A neutral Si-site vacancy (site 3 of 7) in triclinic GeSi13 (P1) (42-atom cell) was studied in r²SCAN, where its avg. 1NN radial relaxation around the defect (+ outward, − inward) equals -0.249 angstrom and its maximum host-atom displacement equals 0.383 angstrom.
Within rev-vdW-DF2, orthorhombic SnSi4C3Ge2 (Imm2) is found to have a cell volume per atom of 16.2 A^3/atom.
Within GGA-PBEsol, monoclinic V7SiAl4C4 (C2/m) (close pair) is found to have a mean density of states in a window of roughly ±0.4 eV centred on EF of 0.525 states/eV per atom and a pair interaction energy E_int (negative values indicate attraction) of -0.086 eV.
Within HISS, the (11-20) surface of Pt2Ag (P-3m1) (12.4 Å film) is found to have a work function of 4.83 eV.
Within AM05, orthorhombic Au4CuGa (Cmmm) is found to have a computed band-gap energy of 0.00 eV.
a (10-11)-oriented trigonal Hf2CN4 surface (P-3m1) (5.7 Å film) was studied in GGA-PBEsol, where its computed band-gap energy equals 2.73 eV.
In the lab, TiSe (phase not stated) shows a formation enthalpy of -222 kJ/mol (298.15 K, provisional value, uncertainty 42 kJ/mol, phase homogeneity range uncertain, calorimetry). hexagonal TiSe (titanium monoselenide) (P-6m2) was studied in r²SCAN+SOC (remark: doubtful: it includes the strain energy of another functional's geometry), where its heat of formation equals -1.29 eV atom⁻¹.
Within GGA-PBEsol, a neutral Sb-site vacancy in tetragonal sodium thioantimonate (P-42_1c) (32-atom cell) is found to have a net spin magnetic moment per cell of 3 μ_B and a largest atomic spin magnetic moment of 0.489 μ_B.
Within MS1, monoclinic Zr2TaTe6 (C2/m) is found to have a mean density of states in a window of roughly ±0.2 eV centred on EF of 0.446 states/eV per atom.
Within r²SCAN, orthorhombic Sr2CaPd3Sb4 (C222) is found to have a mean density of states in a window of roughly ±0.4 eV centred on EF of 0.409 states/eV per atom.
As at the Ge position in monoclinic ordered Ge0.125Si0.875 (P2/c) (1 in 4) was studied in r²SCAN, where its a-axis length equals 7.726 angstrom, its lattice parameter b equals 5.464 angstrom, its lattice constant c equals 8.633 angstrom, its average distance from the impurity site to the 4 nearest atoms equals 2.430 angstrom and its relative change in volume per atom equals -0.327 %.
Within GGA-PBEsol, tetragonal Ta5Nb4Ru (P4/mmm) is found to have a compression modulus of 209 GPa.
A sheet of SiAsS (P-1) (1 layer) was studied in rev-vdW-DF2, where its electron affinity equals 3.93 eV.
The (10-10) surface of CdGa2HfO6 (P-3m1) (8.9 Å film) was studied in r²SCAN, where its electron affinity equals 4.00 eV.
a (11-20)-oriented trigonal CsGeSbBr6 surface (P312) (3.6 Å film) was studied in HSE06, where its electron affinity equals 3.43 eV.
Pd at the Pt position in tetragonal Sc3Pt2Au (P4/mmm) (1 in 8) was studied in r²SCAN, where its energy of substitution equals 0.70 eV.